Compound & Space group & Functional & Result \\
\hline
orthorhombic PtRhRuNb & Pmmm, orthorhombic & PET-OMAD-S (machine-learned potential) & Voigt–Reuss–Hill shear modulus 157.0 GPa; Young's modulus (Voigt–Reuss–Hill average) 390.9 GPa; Poisson's ratio from the Hill-averaged bulk and shear moduli 0.245; longitudinal acoustic velocity (polycrystalline average) 5.750 km/s; transverse wave speed c$_{T}$ in a polycrystalline solid 3.341 km/s; Debye temperature from elastic wave velocities 452.4 K \\
orthorhombic Sn$_{2}$CdCaO$_{6}$ & Imm2, orthorhombic & GGA-PBEsol & Voigt–Reuss–Hill shear modulus 71.80 GPa; Young's modulus (Voigt–Reuss–Hill average) 188.2 GPa; Poisson's ratio from the Hill-averaged bulk and shear moduli 0.310; longitudinal acoustic velocity (polycrystalline average) 6.337 km/s; transverse wave speed c$_{T}$ in a polycrystalline solid 3.323 km/s \\
rhombohedral Pb$_{2}$AgLiBr$_{6}$ & R3, rhombohedral & GGA-PBEsol & Voigt–Reuss–Hill shear modulus 6.09 GPa; Young's modulus (Voigt–Reuss–Hill average) 16.87 GPa; single-crystal elastic constant C11 33.98 GPa; single-crystal elastic constant C12 23.45 GPa; single-crystal elastic constant C13 20.17 GPa \\
tetragonal CuK$_{4}$RbO$_{2}$Se & P4/mmm, tetragonal & GGA-PBEsol & Voigt–Reuss–Hill shear modulus 11.84 GPa; Young's modulus (Voigt–Reuss–Hill average) 30.84 GPa; single-crystal elastic constant C11 48.14 GPa; single-crystal elastic constant C12 9.38 GPa; single-crystal elastic constant C13 15.15 GPa \\
orthorhombic IrTi & Cmmm, orthorhombic & MACE-MPA-0 (machine-learned potential) & Voigt–Reuss–Hill shear modulus 64.21 GPa; Young's modulus (Voigt–Reuss–Hill average) 175.4 GPa; Poisson's ratio from the Hill-averaged bulk and shear moduli 0.366; longitudinal acoustic velocity (polycrystalline average) 4.774 km/s; transverse wave speed c$_{T}$ in a polycrystalline solid 2.193 km/s; Debye temperature from elastic wave velocities 298.8 K \\
orthorhombic In$_{3}$Sc$_{4}$N$_{7}$ & Immm, orthorhombic & GGA-PBEsol & Voigt–Reuss–Hill shear modulus 119.8 GPa; Young's modulus (Voigt–Reuss–Hill average) 298.8 GPa; Poisson's ratio from the Hill-averaged bulk and shear moduli 0.247; longitudinal acoustic velocity (polycrystalline average) 7.536 km/s; transverse wave speed c$_{T}$ in a polycrystalline solid 4.368 km/s \\
FrNa2AsSe4 & I-42m & PET-MAD-S 1.6 (machine-learned potential) & Voigt–Reuss–Hill shear modulus 6.43 GPa; Young's modulus (Voigt–Reuss–Hill average) 17.49 GPa; single-crystal elastic constant C11 38.63 GPa; single-crystal elastic constant C12 19.68 GPa; single-crystal elastic constant C13 13.01 GPa; single-crystal elastic constant C33 25.33 GPa \\
trigonal Ga$_{6}$As$_{5}$N & P31m, trigonal & SOGGA & Voigt–Reuss–Hill shear modulus 45.76 GPa; Young's modulus (Voigt–Reuss–Hill average) 115.8 GPa; highest Γ-point phonon frequency of the simulation cell 539.9 1/cm; enthalpy of mixing ΔH$_{mix}$ from the P63mc end members GaN and GaAs 75.40 meV per atom; Poisson's ratio from the Hill-averaged bulk and shear moduli 0.266; empirical Vickers hardness estimate 6.910 GPa \\
trigonal Hf$_{2}$LiN$_{3}$ & P$\bar{3}$m1, trigonal & PET-OMAD-S (machine-learned potential) & Voigt–Reuss–Hill shear modulus 90.44 GPa; Young's modulus (Voigt–Reuss–Hill average) 224.7 GPa; single-crystal elastic constant C11 419.5 GPa; single-crystal elastic constant C12 108.9 GPa; single-crystal elastic constant C13 36.44 GPa; single-crystal elastic constant C33 206.6 GPa \\
tetragonal SnMgK$_{2}$S$_{4}$ & I$\bar{4}$2m, tetragonal & MACE-MPA-0 (machine-learned potential) & Voigt–Reuss–Hill shear modulus 14.08 GPa; Young's modulus (Voigt–Reuss–Hill average) 35.72 GPa; single-crystal elastic constant C11 45.89 GPa; single-crystal elastic constant C12 16.43 GPa; single-crystal elastic constant C13 7.65 GPa; single-crystal elastic constant C33 79.02 GPa \\
In5AlP6 & P-4m2 & PET-OMat-S (machine-learned potential) & Voigt–Reuss–Hill shear modulus 33.47 GPa; Young's modulus (Voigt–Reuss–Hill average) 85.06 GPa; single-crystal elastic constant C11 113.3 GPa; single-crystal elastic constant C12 25.12 GPa; single-crystal elastic constant C13 47.20 GPa; single-crystal elastic constant C33 91.04 GPa \\
orthorhombic Al$_{2}$SrS$_{2}$Se$_{2}$ & Cccm, orthorhombic & PET-MAD-S 1.6+D3(BJ) (machine-learned potential) & Voigt–Reuss–Hill shear modulus 24.93 GPa; Young's modulus (Voigt–Reuss–Hill average) 62.04 GPa; Poisson's ratio from the Hill-averaged bulk and shear moduli 0.244; longitudinal acoustic velocity (polycrystalline average) 4.604 km/s; transverse wave speed c$_{T}$ in a polycrystalline solid 2.678 km/s; Debye temperature from elastic wave velocities 303.2 K \\
Pd5AgS & P4/mmm & PET-OMat-S (machine-learned potential) & Voigt–Reuss–Hill shear modulus 36.51 GPa; Young's modulus (Voigt–Reuss–Hill average) 100.7 GPa; single-crystal elastic constant C11 178.6 GPa; single-crystal elastic constant C12 128.7 GPa; single-crystal elastic constant C13 107.4 GPa; single-crystal elastic constant C33 200.5 GPa \\
tetragonal CuSr$_{2}$LiO$_{4}$ & P4/mmm, tetragonal & GGA-PBEsol & Voigt–Reuss–Hill shear modulus 57.03 GPa; Young's modulus (Voigt–Reuss–Hill average) 144.2 GPa; single-crystal elastic constant C11 240.2 GPa; single-crystal elastic constant C12 46.53 GPa; single-crystal elastic constant C13 41.33 GPa \\
triclinic InSe$_{3}$ & P1, triclinic & rVV10 & Voigt–Reuss–Hill shear modulus 9.31 GPa; Young's modulus (Voigt–Reuss–Hill average) 24.53 GPa; Poisson's ratio from the Hill-averaged bulk and shear moduli 0.318 \\
monoclinic BiLu$_{2}$PO$_{8}$ & C2, monoclinic & SevenNet-0 (machine-learned potential) & Voigt–Reuss–Hill shear modulus 36.61 GPa; Young's modulus (Voigt–Reuss–Hill average) 100.9 GPa; Poisson's ratio from the Hill-averaged bulk and shear moduli 0.378; longitudinal acoustic velocity (polycrystalline average) 4.764 km/s; transverse wave speed c$_{T}$ in a polycrystalline solid 2.109 km/s; Debye temperature from elastic wave velocities 308.9 K \\